First-principles data

orthorhombic MgSiO3 perovskite
functional: r2SCAN
bulk modulus: 257 GPa
measured: bulk modulus 264 GPa (perovskite, 298 K, adiabatic, Brillouin scattering)

CuZn2InSe4 [I-4]
functional: r2SCAN
bulk modulus: 63 GPa

AgZnAl [Amm2]
functional: r2SCAN
bulk modulus: 99 GPa

Na2AuSb [Cmcm]
functional: r2SCAN+rVV10
bulk modulus: 30 GPa